First-principles data

* HfSn₃O₈ (C222, orthorhombic), point defect N_O (site 3 of 3), doped with 4.17% nitrogen: r2SCAN meta-GGA lattice parameter along the a axis 5.653 Å, cell length b 10.39 Å, lattice parameter c 5.653 Å, ⟨d⟩ from the doped site to its 3 NNs 2.117 Å, ΔV/V (per-atom volumes) 0.583 %
* WMoSeTe₃ (P3m1, trigonal): rev-vdW-DF2 lattice parameter along the a axis 3.477 Å, lattice parameter c 13.80 Å
* WSSe (P6̄m2, hexagonal): PBE+D3(BJ) lattice parameter along the a axis 3.214 Å, lattice parameter c 12.46 Å
* ordered W₀.₅Mo₀.₅S₂ (P6̄m2, hexagonal), point defect Sb_S (next to 3 W), site fraction 1/16: rVV10 lattice parameter along the a axis 3.228 Å, lattice parameter c 12.74 Å, ⟨d⟩ from the doped site to its 3 NNs 2.814 Å, ΔV/V (per-atom volumes) 3.171 %